DFT results

Calculations on LaY5As6 (C2/m) with DFT-PBEsol (remark: without LO-TO splitting) yield a highest-frequency Γ mode without LO–TO splitting of 203 cm-1.
With SevenNet-0 (machine-learned potential), we obtain for orthorhombic Ga3Al2P3Sb2 (Imm2) (remark: without LO-TO splitting) a highest-frequency Γ mode without LO–TO splitting of 399 cm-1.